Ru impurity at the bcc W Σ9 (114)[1-10] symmetric tilt GB, solute in place of W, solute density per area 2.35 nm⁻² by PBEsol + SOC + Landauer transport (remark: the same calculation in r2SCAN missed its lab check on pure metals' clean boundaries; may not be converged) -> solute contribution to the specific grain boundary resistance 0.060 fΩ m², ASR (area-specific resistance) 1.66 fΩ m², mean reflection coefficient for electrons 57.3 %, conductance per area from the Landauer formula 0.3448 ×10¹⁵ S/m²
N at the Σ9 (114)[1-10] symmetric tilt grain boundary in fcc Ir, interstitial site, solute coverage 3.19 atoms/nm² by PBEsol + SOC + Landauer transport (remark: the same calculation in r2SCAN missed its lab check on pure metals' clean boundaries; a lower structure may exist; may not be converged) -> solute contribution to the specific grain boundary resistance 0.057 fΩ m², ASR (area-specific resistance) 0.641 fΩ m², mean reflection coefficient for electrons 55.5 %, conductance per area from the Landauer formula 0.8665 ×10¹⁵ S/m²